crystal; space group; case; functional; first inflection point of the O K-edge with a full core hole [eV]; full-core-hole first-peak position in O 1s XAS [eV]; X-ray absorption cross section at the first maximum of the oxygen K edge in the full-core-hole approximation [Mb]; position of the most intense feature in the oxygen K-edge spectrum calculated with a full 1s hole [eV]
monoclinic sodium cuprate(III) (NaCuO₂); C2/m, monoclinic; element: O, hole: whole; r2SCAN, with a whole hole; 528.5; 528.98; 1.013; 529.0